Computed values

tetragonal Ag2ZnSiTe4 (I-4, no. 82), substitutional I on the Te site, 1-in-20 replacement
functional: HSE06 hybrid DFT
remark: doubtful
calculated widest band gap in the vicinity of the Fermi level: 0.764 eV

trigonal Cs2PdTeO6 (P-3m1, no. 164)
functional: HSE06 hybrid DFT
calculated widest band gap in the vicinity of the Fermi level: 3.703 eV
calculated HOMO-LUMO gap: 3.703 eV

trigonal magnesium cadmium zinc oxide (Mg3CdZn4O8) (P3m1, no. 156)
functional: DFT (PBEsol)
calculated widest band gap in the vicinity of the Fermi level: 0.641 eV
calculated HOMO-LUMO gap: 0.641 eV

monoclinic Ga3AlAs2Sb2 (Pm, no. 6), neutral As antisite on the Sb site (next to 4 Ga), 32-atom supercell
functional: GW (G0W0@r2SCAN)
calculated widest band gap in the vicinity of the Fermi level: 0.557 eV
calculated HOMO-LUMO gap: 0.557 eV

cotunnite hafnia (Pnma, no. 62)
functional: HSEsol
calculated widest band gap in the vicinity of the Fermi level: 4.884 eV
calculated HOMO-LUMO gap: 4.884 eV
experimental value: HfO2 (phase not stated): band gap = 5.5 eV

trigonal In5Ga3Se5S3 (P3m1, no. 156), substitutional Hg on the Ga site (site 2 of 3), 16.7% Hg substitution
functional: HSE06+D3(BJ)
calculated widest band gap in the vicinity of the Fermi level: 0.351 eV
calculated HOMO-LUMO gap: 0.000 eV

rhombohedral Ba2Rh8SO15 (R3m, no. 160)
functional: PBE0
calculated widest band gap in the vicinity of the Fermi level: 2.049 eV

triclinic indium zinc gallium phosphide (In3Zn2Ga10P15) (P1, no. 1), pair in the far arrangement
functional: r2SCAN meta-GGA
calculated widest band gap in the vicinity of the Fermi level: 1.865 eV
calculated HOMO-LUMO gap: 0.000 eV

monoclinic scandium gallium aluminum nitride (ScGaAl6N8) (Pm, no. 6)
functional: HSE06 hybrid DFT
calculated widest band gap in the vicinity of the Fermi level: 4.972 eV
calculated HOMO-LUMO gap: 4.972 eV

Pt2AgSe4 (P2/m), neutral Pt-on-Ag antisite, 28-atom cell
functional: HSE06 hybrid DFT
calculated widest band gap in the vicinity of the Fermi level: 0.310 eV
calculated HOMO-LUMO gap: 0.000 eV

antifluorite magnesium germanide, substitutional S on the Ge site, 1-in-16 replacement
functional: HSE06 hybrid DFT
calculated widest band gap in the vicinity of the Fermi level: 0.244 eV
experimental value: undoped Mg2Ge (CaF2 type, Fm-3m): band gap = 0.57 eV (indirect, optical)

HfZrS2Se2, substitutional F on the S site (next to 2 Hf and 1 Zr) in a sheet, 1-in-12 replacement
functional: HSE06 hybrid DFT
remark: doubtful: the k-mesh, or the interpolation on it, may be too coarse
calculated widest band gap in the vicinity of the Fermi level: 1.541 eV

monoclinic barium strontium platinum oxide (BaSrPtO3) (C2/m, no. 12)
functional: BEEF-vdW
calculated widest band gap in the vicinity of the Fermi level: 0.572 eV
calculated HOMO-LUMO gap: 0.572 eV

rhombohedral Ga3Al4P6As (R3m, no. 160)
functional: HSE06 hybrid DFT
calculated widest band gap in the vicinity of the Fermi level: 1.826 eV
calculated HOMO-LUMO gap: 1.826 eV

rhombohedral magnesium rhodium bismuth oxide (Mg2RhBiO6) (R3, no. 146), substitutional Pt on the Rh site, 1-in-4 replacement
functional: HSE06 hybrid DFT
calculated widest band gap in the vicinity of the Fermi level: 1.298 eV
calculated HOMO-LUMO gap: 0.000 eV

AgTlSnF6 (P312)
functional: mBJ
calculated widest band gap in the vicinity of the Fermi level: 4.093 eV
calculated HOMO-LUMO gap: 4.093 eV

triclinic AgSe2O5 (P-1, no. 2), substitutional Cd on the Ag site, 1-in-4 replacement
functional: r2SCAN+D3(BJ)
calculated widest band gap in the vicinity of the Fermi level: 1.609 eV
calculated HOMO-LUMO gap: 0.310 eV

zircon-type LuVO4 (I41/amd), Au substituting for V, 1 in 8
functional: HSE06 hybrid DFT
calculated widest band gap in the vicinity of the Fermi level: 2.527 eV
calculated HOMO-LUMO gap: 2.527 eV
experimental value: undoped LuVO4 (I41/amd): band gap = 3.8 eV (single crystal)

cubic RaSrHfSnO6 (F-43m, no. 216), substitutional In on the Hf site, 1-in-4 replacement
functional: HSE06 hybrid DFT
remark: doubtful: the moment doesn't fit the electron count, so bands are partly filled on this k-mesh
calculated widest band gap in the vicinity of the Fermi level: 4.613 eV
calculated HOMO-LUMO gap: 0.000 eV
cell spin magnetic moment: 0.500 μB
maximum local spin moment: 0.064 μB

orthorhombic ordered Ba0.75Ca0.25Se (Cmmm, no. 65), substitutional S on the Se site (next to 5 Ba and 1 Ca), 1-in-16 replacement
functional: HSE06 hybrid DFT
calculated widest band gap in the vicinity of the Fermi level: 2.769 eV
calculated HOMO-LUMO gap: 2.769 eV

indium(III) sulfide (In2S3), substitutional Cl on the S site (site 3 of 3) in a sheet, 1-in-12 replacement
functional: HSE06 hybrid DFT
calculated widest band gap in the vicinity of the Fermi level: 2.441 eV
calculated HOMO-LUMO gap: 0.000 eV

monoclinic scandium indium gallium nitride (Sc4InGaN6) (Pm, no. 6)
functional: HSE06 hybrid DFT
calculated widest band gap in the vicinity of the Fermi level: 1.873 eV
calculated HOMO-LUMO gap: 1.873 eV

tetragonal Ag2CuAsS4 (I-4, no. 82)
functional: HSE06 hybrid DFT
calculated widest band gap in the vicinity of the Fermi level: 1.378 eV
calculated HOMO-LUMO gap: 1.378 eV

rhombohedral barium nickel oxide (Ba6Ni5O15) (R32, no. 155), neutral Ba vacancy (8-fold site), 26-atom supercell
functional: evGW0@r2SCAN
calculated widest band gap in the vicinity of the Fermi level: 2.154 eV
calculated HOMO-LUMO gap: 2.154 eV